First-principles data

formula; case; method; remark; initial-state In 1s core-level binding energy shift relative to the In average in the defect-free film [eV]; In 1s BE shift (initial state only, same atom, defective minus pristine) [eV]
a-InGaZnO4 at a low density of 5.24 g/cm³; "In atom (bonded to 5 O and 1 H; to 6 O without the defect; 1.99 Å from the defect) at an O vacancy holding one H (charge -1; as H on metal; the missing O was bonded to 2 In and 2 Zn; nearest metals Zn at 2.1 Å, In at 2.2 Å, In at 2.3 Å, Zn at 2.3 Å and Ga at 3.4 Å)"; r²SCAN; "not checked against measurements; a learned potential made the glass; it may ionize in a larger cell; metals trap two of the electrons, and in HSE06 such forms are almost never as stable as charge +1; without the cell's charged background, about 0.2 eV higher per unit of positive charge; with the core hole its sign may differ"; 0.33; 0.21